At the WC level, Ba2 Ca1 O12 Pb1 Zr4 in I4/mmm shows an electron effective mass of 0.50 electron masses.

According to PBE+rVV10L, antimony incorporated on the tin sublattice (Sb(Sn)) in S3 Se1 Sn1 Ti1 in P3m1 (1 out of 4) (remark: doubtful: the moment doesn't fit the electron count, so bands are partly filled on this k-mesh) has a net spin moment of the cell of 0.556 μB and a largest spin moment on one atom of 0.070 μB.

According to LDA, the Ba1 Ga1 Pt1 Zn1 (11-20) surface in R3m (d_slab = 4.4 Å) (remark: doubtful: it includes the strain energy of another functional's geometry) has a surface energy of 1.1 J/m².

At the LDA level, a neutral molybdenum-on-tellurium antisite defect (Mo(Te)) in 2H-MoTe2 (24-atom simulation cell, Mo-rich chemical potentials) (remark: doubtful: it includes the strain energy of another functional's geometry) shows a formation energy of 4.1 eV.

At the PBE level, Hf2 N4 Ti1 Zr3 in Cm shows a density of states within about 0.4 eV of the Fermi level of 0.559 states/eV per atom.

According to PBE, Ge1 Ni2 Si1 in Pmn21 has a density of states within about 0.2 eV of the Fermi level of 0.277 states/eV per atom.

According to PBEsol, Rh2 Ru5 in C2/m has a density of states within about 0.4 eV of the Fermi level of 1.047 states/eV per atom.

According to r2SCAN+rVV10, a neutral Bi vacancy (5-fold site) in BiCl in C2/m (24-atom cell, Cl-rich) (remark: doubtful: it includes the strain energy of another functional's geometry) has a formation energy of 0.1 eV.

According to PBEsol, the D019 Ti3Ga (0001) surface (d_slab = 6.9 Å) has a work function of 4.2 eV.

At the PBEsol level, rhombohedral LaAlO3 in R-3c shows an electron effective mass of 0.87 electron masses.

At the r²SCAN level, selenium incorporated on the nitrogen sublattice (Se(N)) (site 1 of 2) in C1 Hf3 N2 in P6322 (doped with 25% selenium) shows a lattice constant a of 5.654 Å, a lattice constant c of 5.668 Å, a mean distance from the doped site to its 6 nearest neighbours of 2.530 Å and a change in volume per atom of 10.54 %.

At the PBE level, As1 Ba1 Co2 O8 P1 in R3 shows a volume of 13 Å³ per atom.

At the AM05 level, magnesium incorporated on the gallium sublattice (Mg(Ga)) (next to 1 N) in Ga2 N1 P1 in P3m1 (1 out of 18) shows a density of states within about 0.4 eV of the Fermi level of 0.112 states/eV per atom.

According to PBE, the Ge2 Pd1 Pt1 (010) surface in Pmc21 (d_slab = 18.8 Å) has a mean distance to the nearest neighbour of 2.501 Å, a distance between the film's outermost nuclei of 17.44 Å and a shortest distance between two atoms of 2.460 Å.

At the PBE level, the Ge1 Ni1 Pt1 Si1 (010) surface in P21/m (d_slab = 3.6 Å) shows a surface energy of 1.1 J/m².

At the PBEsol level, α-NiS in P63/mmc shows a lattice constant a of 3.406 Å, a lattice constant c of 5.075 Å, a density of 5.912 g/cm³, a mean distance to the nearest neighbour of 2.340 Å and a shortest distance between two atoms of 2.340 Å. In experiments on it, a = 3.439, c = 5.348 Å (NiAs type) and the density is 5.5 g/cm³ (NiAs type).

At the PBE level, the pyrite-type CdS2 (001) surface (d_slab = 15.7 Å) shows a surface energy of 0.3 J/m².

According to PET-MAD-S 1.6+D3(BJ) (machine-learned potential), a sheet of rhombohedral ZnIn2S4 in R3m (1 layer) has a cleavage energy of 0.6 J/m².

According to r2SCAN+rVV10, a sheet of Bi4 Ge1 Sn1 Te8 in C2/m (layer number N = 1) has a cleavage energy of 0.3 J/m².

According to WC, the Fe1 S1 (001) surface in Pnma (d_slab = 5.6 Å) (remark: doubtful) has a work function of 5.2 eV.

According to PBE, TiSiC2 in P63mc has a calculated band gap of 1.0 eV.

At the SevenNet-0 (machine-learned potential) level, the Ga4 Li1 Y1 (11-20) surface in P-6m2 (d_slab = 6.5 Å) shows a surface energy of 0.8 J/m².

At the PBE level, the Cu1 Se2 (010) surface in Pnnm (d_slab = 12.5 Å) shows a density of states within about 0.2 eV of the Fermi level of 0.528 states/eV per atom.

At the PBE+D3(BJ) level, Nb1 Se4 W1 in Cm shows a volume of 20 Å³ per atom.